Calculated properties

When an Ag dopant on a Ti site (Ag_{Ti}) in tetragonal SrTiO₃ (space group I4/mcm) (charge -1, spin 1, about C1 symmetry, nucleus: Ti with 6 O at 1.88 to 2.04 Å, 3.94 Å from the atom with the most spin) is calculated with DD-PBE0 on HSE06 geometries (remark: not checked against measurements; some of the distortion may be the host's own), the quadrupole coupling constant eQV_zz/h for titanium-47 is -19.2 MHz.
We ran r2SCAN on HSE06 geometries on a Pt dopant on a Ti site (Pt_{Ti}) in rutile TiO₂ (space group P4₂/mnm) (charge +2, spin 1, about C1 symmetry, nucleus: Ti with 6 O at 1.81 to 2.14 Å, 2.14 Å from the atom with the most spin, mean of 2 alike) (remark: not checked against measurements) and found that its quadrupole coupling constant eQV_zz/h for titanium-47 is -21.5 MHz.
We ran DD-PBE0 on HSE06 geometries on a B–Ti defect pair (B_{Si}–Ti_{Si}) in β-Si₃N₄ (charge 0, spin 1/2, about Cs symmetry, nucleus: Ti with 4 N at 1.86 to 1.96 Å, part of the defect, 1.96 Å from the atom with the most spin) (remark: not checked against measurements) and found that its quadrupole coupling constant eQV_zz/h for titanium-47 is 20.7 MHz.
We ran DD-PBE0 on HSE06 geometries on a Si–Ti defect pair (Si_{Al}–Ti_{Al}) in AlN (charge 0, spin 1, about C1 symmetry, nucleus: Ti with 4 N at 2.06 to 2.18 Å, part of the defect and with the most spin) (remark: not checked against measurements) and found that its quadrupole coupling constant eQV_zz/h for titanium-47 is -11.0 MHz.
When a F–Ti defect pair (F_{O}–Ti_{Mg}) in MgO (charge 0, spin 3/2, about Cs symmetry, nucleus: Ti with 5 O at 2.22 to 2.23 Å and 1 F at 2.28 Å, part of the defect and with the most spin) is calculated with DD-PBE0 on HSE06 geometries (remark: not checked against measurements), the quadrupole coupling constant eQV_zz/h for titanium-47 is 32.3 MHz.
When a Ti dopant on a Hf site (Ti_{Hf}) in ferroelectric orthorhombic HfO₂ (charge -2, spin 1, about C1 symmetry, nucleus: Ti with 7 O at 2.15 to 2.40 Å, part of the defect and with the most spin) is calculated with r2SCAN on HSE06 geometries (remark: not checked against measurements; the electron may be partly the host's own), the quadrupole coupling constant eQV_zz/h for titanium-47 is -24.3 MHz.
We ran DD-PBE0 on HSE06 geometries on interstitial Ti in zinc-blende GaAs (space group F-43m) (charge +1, spin 3/2, about Td symmetry, nucleus: Ti with 4 Ga at 2.63 Å and 6 As at 2.85 Å, part of the defect and with the most spin) (remark: not checked against measurements) and found that its quadrupole coupling constant eQV_zz/h for titanium-47 is 0.00 MHz.
When Ti on Hf's site next to interstitial H in HfZrO4 (space group Pc) (polar orthorhombic phase, Hf and Zr in alternate (001) planes, charge 0, spin 1/2, about C1 symmetry, nucleus: Ti with 7 O at 2.08 to 2.36 Å and 1 H at 2.30 Å, part of the defect and with the most spin) is calculated with r2SCAN on HSE06 geometries (remark: not checked against measurements), the quadrupole coupling constant eQV_zz/h for titanium-47 is 52.4 MHz.